First-principles data

- SiH3SiH2 adsorbed on Co/Si-terminated CoSi(100) precovered with 3.4 CO per nm², 1.17 nm² cell: rev-vdW-DF2 net Bader charge on the adsorbate 0.12 e, work function change on adsorption -0.08 eV, highest harmonic wavenumber of the adsorbate 2119 cm-1
- H on PtSi(011) (b < a < c), Si-terminated and precovered with 6.3 Cl adatoms/nm², cell cross-section 1.58 nm^2: rev-vdW-DF2 (remark: the surface itself rearranges) net Bader charge on the adsorbate -0.03 e, work function change on adsorption -0.01 eV, highest harmonic wavenumber of the adsorbate 2053 cm-1
- CH adsorbed at 15.3 Si nm⁻² precoverage on the Ni-terminated δ-Ni<sub>2</sub>Si(100) surface (axes b<a<c), cell cross-section 1.05 nm^2: rev-vdW-DF2 net Bader charge on the adsorbate -1.91 e, work function change on adsorption -0.05 eV, highest harmonic wavenumber of the adsorbate 2982 cm-1
- SiMe3Cl adsorbed on fluorinated α-Al2O3(0001), with 5.1 terminal F and 5.1 bridging F per nm², 0.73 intact molecules per nm²: r²SCAN+rVV10 net Bader charge on the adsorbate 0.07 e, vacuum level shift on adsorption -1.60 eV
- SiH<sub>3</sub> adsorbed on Si-terminated Mo<sub>3</sub>Si(110) precovered with 17.7 Mo per nm², cell cross-section 1.35 nm^2: rev-vdW-DF2 (remark: an adsorbed state may be short-lived) net Bader charge on the adsorbate -0.50 e, work function change on adsorption 0.15 eV, highest harmonic wavenumber of the adsorbate 1717 cm-1
- RhCl(PF3)2 adsorbed on Rh(211) already carrying 7.3 CO adsorbates per square nanometre, slab area 1.78 × 10⁻¹⁴ cm² per cell: rev-vdW-DF2 (remark: it may split as it lands) net Bader charge on the adsorbate -0.16 e, work function change on adsorption -0.13 eV, highest harmonic wavenumber of the adsorbate 867 cm-1
- Ru(C5H5)2 adsorbed on the clean Ag(111) surface, 0.87 intact molecules per nm²: r²SCAN+rVV10 net Bader charge on the adsorbate 0.02 e, work function change on adsorption -0.74 eV
- CH3 adsorbed on Ru/Si-terminated CsCl-type RuSi(110) precovered with 16.5 Ru per nm², cell cross-section 0.97 nm^2: rev-vdW-DF2 (remark: the program warned about an electronic state) net Bader charge on the adsorbate -0.21 e, work function change on adsorption -0.38 eV, highest harmonic wavenumber of the adsorbate 2995 cm-1
- SiH(CH<sub>3</sub>)<sub>3</sub> on Si-precovered Mo(110) (10.7 Si/nm²), cell cross-section 1.12 nm^2: rev-vdW-DF2 net Bader charge on the adsorbate -0.04 e, work function change on adsorption -0.26 eV, highest harmonic wavenumber of the adsorbate 3009 cm-1
- Ir(CH3C(O)CHC(CH2)O)(C2H4)2 adsorbed on Ir(100): rev-vdW-DF2 (remark: a bond is so stretched that an adsorbate may be little more than its pieces) net Bader charge on the adsorbate -0.33 e, work function change on adsorption (one adsorbate per 1.86 nm²) -1.10 eV, highest harmonic wavenumber of the adsorbate 3112 cm-1
- Ta(NMe2)5 adsorbed on bare hexagonal La2O3(0001), 0.83 intact molecules per nm²: r²SCAN+rVV10 net Bader charge on the adsorbate -0.16 e, vacuum level shift on adsorption -0.06 eV
- TiBr<sub>4</sub> on aluminum-terminated γ-TiAl(110) with a pre-existing hydrogen coverage of 8.8 atoms per nm², cell cross-section 1.37 nm^2: rev-vdW-DF2 net Bader charge on the adsorbate -1.58 e, work function change on adsorption 0.77 eV, highest harmonic wavenumber of the adsorbate 242 cm-1